Calculated properties

cyclo[CH2CH2CH2CH2CHCH](ads) → cyclo[CH2CH2CH2CHCHCH](ads) + H(ads) over Si-terminated Mo3Si (110) by harmonic transition-state theory on r²SCAN+rVV10//rev-vdW-DF2 (remark: the same calculation in rev-vdW-DF2 missed its lab check on barriers) -> log10(k_1/s⁻¹), forward step, T = 200 °C 8.0, log10(k_1/s⁻¹), forward step, T = 300 °C 8.6, log10(k_1/s⁻¹), forward step, T = 400 °C 9.0, common logarithm of the rate constant of the back reaction in s⁻¹ per site, at 300 °C and unit coverages 8.1, log10 of the reaction probability per gas-surface collision at 300 °C -2.1
aqueous cleavage of the Si-N bond of SiF2-NH in the ring SiF2NH(SiH2NH)2 (a cluster model of silicon nitride) by HF with H3O⁺, associative mechanism, 3 additional explicit waters, preformed etchant complex at 1 mol/L by PBE0-D3(BJ)/SMD//B3LYP-D4 (remark: this method missed its lab check; in ωB97M-V/SMD it lies below a neighboring minimum, so is no barrier from that side) -> Gibbs energy of activation for TS1 measured from the separated reactants (Si-F formation and H transfer, 25 °C) 33.0 kJ/mol
In-Ga-Zn oxide (amorphous, 3:1:1 metal atomic ratio), In atom (bonded to 6 O; 3.73 Å from the defect) at an O vacancy (charge 0; the missing O was bonded to 2 In and 2 Zn; nearest metals In at 1.8 Å, Zn at 2.0 Å, Zn at 2.1 Å, In at 2.4 Å and Zn at 3.2 Å) by LAK on r²SCAN geometries (remark: such values missed their lab check, which had only other elements; a learned potential made the glass) -> QCC C_Q for In-115 -266 MHz
4H-SiC, complex formed by O on the C site and O on the C site, 4H polytype, charge -1, spin 1/2, on the hexagonal site of C and the hexagonal site of C, about C1 symmetry, nucleus: Si with 1 O at 1.67 Å, 2 C at 1.87 to 1.88 Å and 1 Si at 2.35 Å, 2.92 Å from the atom with the most spin by hybrid DFT (HSE06) (remark: the isotropic part lacks core polarization) -> smallest-magnitude principal value of the ²⁹Si hyperfine tensor -28.0 MHz, intermediate-magnitude principal value of the ²⁹Si hyperfine tensor -29.1 MHz, ²⁹Si A-tensor eigenvalue of greatest magnitude -44.3 MHz
amorphous indium-zinc oxide (2:1 In:Zn), O atom (bonded to 3 In and 1 Zn at 2.01 to 2.23 Å), no defects, quench #2 by DFT (r2SCAN) (remark: such values missed their lab check; a learned potential made the glass) -> ¹⁷O quadrupole coupling C_Q (eQV_zz/h) -2.09 MHz, asymmetry parameter η of the electric field gradient tensor 0.31
gaseous CuCp(NH3), name: ammine(cyclopentadienyl)copper by ωB97M-V without VV10//ωB97X-D3(BJ) (remark: not checked against measurements) -> mean static electronic polarizability ⟨α⟩ 13.4 Å³
polar orthorhombic (Pca21) HfO2 with Mg on 3.12% of the cation sites and compensating vacancies on 1.56% of the O sites, (001)-oriented film at +3% epitaxial strain, biaxial, one Hf31MgO63 special quasirandom structure, uniform switching in which polar layers become spacers and vice versa by r²SCAN+rVV10 (remark: not checked against measurements) -> energy of the polarization-reversed state with respect to the starting state, for a fixed dopant arrangement 8.0 meV per formula unit, switched charge density along c divided by two (P_s) 38.7 μC/cm2
surface reaction CH2(ads) → CH(ads) + H(ads) on C49-TiSi2(021) with Si termination (lattice parameters a < c < b) by r²SCAN+rVV10//rev-vdW-DF2 (remark: the same calculation in rev-vdW-DF2 missed its lab check) -> reaction barrier measured from the adsorbed reactant 0.84 eV
Si dangling bond (backed by three N) near the interface of SiO2 on Si3N4 (model 2), z = 2.4 Å into amorphous Si3N4, with z = 0 at interface 2 by hybrid DFT (HSE06) (remark: one site in one model; shallow levels aren't counted) -> energetically favored charge state with the Fermi level at the top of the valence band of amorphous Si3N4 1 e, stable charge state with the Fermi level at the conduction band minimum of a-Si3N4 -1 e
a-InGaZnO4 at a low density of 5.53 g/cm³, O atom (bonded to 1 In and 2 Ga; 2.64 Å from the defect) at an O vacancy holding one H (charge +1; as H on metal; the missing O was bonded to 2 In and 1 Ga; nearest metals Ga at 2.0 Å, In at 2.1 Å, In at 2.7 Å, Ga at 3.0 Å and Zn at 3.3 Å) by DFT (r2SCAN) (remark: such values missed their lab check; a learned potential made the glass) -> ¹⁷O quadrupole coupling C_Q (eQV_zz/h) 5.14 MHz, asymmetry parameter η of the electric field gradient tensor 0.12
organosilicate glass (SiCOH) with two methyl groups to three Si (modelled as Si27C18O45H54), one Xe atom, at one cell's bottleneck, centred 2.39 Å from the nearest atom of the undisturbed glass, closest contact Xe to H 2.91 Å by rev-vdW-DF2 on r²SCAN+rVV10 geometries (remark: not checked against measurements; the glass is a bond-switching model) -> permeation energy barrier ΔE_perm (top of the easiest pathway through the glass, with the free gas as zero) 0.51 eV, diffusion energy barrier ΔE_diff (top of the easiest pathway through the glass, with the lowest-energy site as zero) 0.69 eV
dissociation of adsorbed CNH2 into adsorbed CNH and H on Mo/N-terminated β-Mo2N(001) by harmonic transition-state theory on rev-vdW-DF2 (remark: this method missed its lab check on barriers; the program warned about an electronic state) -> common logarithm of the rate constant of the back reaction in s⁻¹ per site, at 300 °C and unit coverages 1.0